DFT results

compound & functional & remark & result \\
\hline
adsorbed Mn monomer on clean TaN(100) (cubic, distorted) & r2SCAN+rVV10 & this method missed its lab check on barriers; the slab's magnetism may be an artefact; a soft, vacancy-free slab, unlike the real crystal & hopping diffusion barrier in the easiest direction 0.314 eV; hopping diffusion barrier in the second easiest direction 0.370 eV \\
V/Au(100) (single adatom) & PBEsol & the same calculation in r2SCAN+rVV10 missed its lab check on barriers & hopping diffusion barrier in the easiest direction 1.021 eV; barrier for exchange with a surface atom 0.219 eV \\
single zirconium adatom on a bare TiC(100) surface & RPBE & the same calculation in r2SCAN+rVV10 missed its lab check on barriers & hopping diffusion barrier in the easiest direction 0.571 eV \\
a single Fe adatom on bare β-Si3N4(0001) & r2SCAN+rVV10 & this method missed its lab check on barriers; the surface is metastable, as it has a lower form & hopping diffusion barrier in the easiest direction 1.677 eV \\